Simulation summary

At the DFT-PBEsol level, antipolar orthorhombic (Pbca) Hf0.5Zr0.5O2 with Y on 12.5% of the cation sites and Nb on 12.5% of the cation sites (stress-free, one quasi-random Hf12Zr12Y4Nb4O64 cell) (remark: not checked against measurements) shows a shortest edge of the pseudocubic cell of 5.022 Å, a middle edge of the pseudocubic cell of 5.079 Å and a longest edge of the pseudocubic cell of 5.241 Å.